Simulation summary

Compound  Theory  Re-N distance (new bond in the first product) [Å]  Re-N Mayer bond order (new bond in the first product)  Hirshfeld charge on the Re in the first product [e]  H-Cl distance (new bond in the second product) [Å]  H-Cl Mayer bond order (new bond in the second product)
protolytic ligand substitution of ReCl5(g) with (CH3)2NNH2(g) that produces Re(CH3N(CH3)NH)Cl4(g) and releases HCl(g)  ωB97X-D3(BJ)  1.96  1.51  0.46  1.28  0.99